an O vacancy with added F near the interface of amorphous SiO2 on amorphous InGaZnO4 (0.8 Å into the amorphous InGaZnO4 from interface 1) was studied in r2SCAN meta-GGA (remark: one site in one model; a lower structure may be missing; not checked against measurements), where its E$_{reaction}$ (passivation, F$_{2}$ reservoir) at E$_{F}$ = E$_{midgap}$ of amorphous InGaZnO$_{4}$, negative for exothermic equals -4.21 eV and its passivation reaction energy with HF as source and 1/2 H$_{2}$ as by-product, E$_{F}$ at mid-gap of amorphous InGaZnO$_{4}$ (negative if exothermic) equals -1.39 eV.